Cd3 Pb1 S4 (Cm, No. 8); DFT-HSE06; ρ 5.085 g/cm^3; mean nearest-neighbour distance 2.575 Å; lattice constant a 14.33 Å; cell length b 8.397 Å; c-axis lattice parameter 9.910 Å; lattice parameter β (conventional cell) 132.5 °
Cr1 Rb1 Se2 (R3̄m, No. 166), +−+− spin arrangement; DFT-PBEsol; magnetic moment per atom 0.00 μ_B/atom
In1 Pt1 Ti6 (Pm3̄, No. 200); SCAN+rVV10; ΔH_f -0.54 eV atom⁻¹
Ti5Nb4Ir (P4/mmm), on the lattice of Ti5Mo4Ir; DFT-r2SCAN; bulk modulus 202 GPa
Cs2KVI6 (Fm-3m); MACE-MPA-0 (machine-learned potential); ΔH_f -1.24 eV atom⁻¹
Cd1 Cu2 S4 Si1 (I4̄2m, No. 121); TPSS; calculated E_gap 1.16 eV; vs measured: Cd1 Cu2 S4 Si1 (orthorhombic, Pmn21): band gap 2.45 eV
NiAs-type MgTe (P63/mmc), +4.5% biaxial strain in the (0001) plane; TPSS; calculated E_gap 0.81 eV; vs measured: unstrained MgTe (phase not stated): band gap 3.5 eV (approximate value)
Cd2 O6 Sn3 Zn1 (P4mm, No. 99); r2SCANh; calculated E_gap 1.45 eV
NbRu5Al4 (P4/mmm); PET-OMAD-S (machine-learned potential) (remark: without LO-TO splitting); highest optical phonon frequency at Γ 361 cm^-1
MgInSnBi (P4mm); DFT-HSE06; electronic DOS in a window of about ±0.2 eV centered on the Fermi energy 0.387 states/eV per atom; average electron speed at the Fermi level 10.78 10⁵ m/s
Cu1 Mn3 (Pmmn, No. 59); DFT-PBEsol (remark: doubtful); mean atomic volume 10.7 Å³ per atom
Br2 Cl2 Cr1 Rb2 (I4/mmm, No. 139), antiferromagnetic order between adjacent (001) planes; DFT-PBEsol; magnetic moment per atom 0.00 μ_B/atom
Ga6 In1 P7 (I4̄m2, No. 119); DFT-r2SCAN; calculated smallest valence-to-conduction band gap at the same k-point 1.744 eV
C1 V3 (Pmmn, No. 59); DFT-r2SCAN; ρ 5.922 g/cm^3; mean nearest-neighbour distance 1.995 Å; lattice constant a 4.189 Å; cell length b 7.877 Å; c-axis lattice parameter 2.801 Å; shortest interatomic distance involving V 1.960 Å
ordered Pd₂AgZn₀.₅Cd₀.₅ (P4/mmm, No. 123); PET-MAD-S 1.6 (machine-learned potential); mean atomic volume 15.8 Å³ per atom
Ge4 Mo1 Ni2 Zr1 (P4mm, No. 99); DFT-PBEsol; magnetic moment per atom 0.02 μ_B/atom
Al4 Co2 Cu1 Mo1 (R3̄m, No. 166); MACE-MPA-0 (machine-learned potential) (remark: without LO-TO splitting); highest optical phonon frequency at Γ 323 cm^-1
Co2 Mn1 Ni9 (P4/mmm, No. 123); LDA+SOC; magnetic moment per atom 1.00 μ_B/atom
Co1 Fe2 Ni3 (Amm2, No. 38); PET-OMat-S (machine-learned potential); bulk modulus 146 GPa
ordered SrAuP₀.₅As₀.₅ (P6̄m2, No. 187); GAM; lowest optical phonon frequency at Γ (imaginary shown as negative) 43.24 cm^-1
Ag1 Ga2 Mn1 (P4/mmm, No. 123); WC; mean atomic volume 14.6 Å³ per atom
La4 Se3 Si3 Y2 (C2/m, No. 12); r2SCAN+SOC; ΔH_f -1.52 eV atom⁻¹
ordered Ta₀.₅Nb₀.₅S₂ (P2/m, No. 10); r2SCAN+D3(BJ); n(193 nm) 2.430; imaginary part of the refractive index at 193 nm 2.027
Ag1 Al3 Co1 Ni1 (I4/mmm, No. 139), I4/mmm configuration, 100% heteroatomic pairs; DFT (LDA); electronic DOS in a window of about ±0.4 eV centered on the Fermi energy 0.504 states/eV per atom